DFT results

Task: estimate the hybrid DFT (HSE06) result for the (10-10) surface of Cu2Si (space group P-62m) (4.0 Å film) (remark: doubtful).
Answer: D(E) averaged from about 0.2 eV below to about 0.2 eV above E_F 0.321 states/eV per atom

Task: estimate the TM result for the (100) face of TaRuRhGa (space group I-4m2, No. 119) (8.2 Å film).
Answer: D(E) averaged from about 0.2 eV below to about 0.2 eV above E_F 0.744 states/eV per atom

Q: What does DFT (LDA) give for the (11-20) face of dibarium nitride (space group R-3m, No. 166) (9.9 Å film)?
A: The D(E) averaged from about 0.2 eV below to about 0.2 eV above E_F is 0.455 states/eV per atom.

Q: What does hybrid DFT (HSE06) give for NbW8 (space group I4/mmm)?
A: The D(E) averaged from about 0.2 eV below to about 0.2 eV above E_F is 0.317 states/eV per atom.